Computed values

Formula; Symmetry; Case; Method; Remark; Result
Mn2Al3Si2; Cm, No. 8; -; DFT-PBEsol; without LO-TO splitting; highest zone-center phonon frequency 487 cm-1
calcium manganese diphosphate (CaMnP2O7); P-1, No. 2; O-site F (site 7 of 7), substituted fraction x = 1/28; DFT-PBEsol; -; "lattice constant a 6.508 Å; lattice constant b 6.575 Å; lattice constant c 6.597 Å; mean distance from the doped site to its nearest neighbour 1.608 Å; change in volume per atom -0.494 %"
AgAl3As2Se2; P-4m2; I substituting for Se, 1 in 8; DFT (LDA); -; "theoretical widest gap near the Fermi level 0.934 eV; theoretical gap between filled and empty levels 0.000 eV"
Cs2InCrI5Cl; I4mm, No. 107; -; DFT-HSE06; not the ground state; theoretical band gap 1.18 eV
FePS; P21/c; Mn substituting for Fe, 1 in 12; DFT (LDA); -; "net spin moment of the cell 0.993 μB; largest spin moment on one atom 0.810 μB"
Sb2STe2; -; 2D slab; DFT-r2SCAN; -; "lattice constant a 4.161 Å; lattice constant b 7.359 Å; height between the outermost atoms 7.543 Å"
LiZnCl3; Cmc21, No. 36; -; r2SCAN+D3(BJ); -; "lattice constant a 3.665 Å; lattice constant b 19.13 Å; lattice constant c 6.089 Å"
V4Cr3Ir; P4/mmm, No. 123; vanadium-site Zr, substituted fraction x = 1/16; DFT-HSE06; doubtful: it includes the strain energy of another functional's geometry; substitution energy 1.56 eV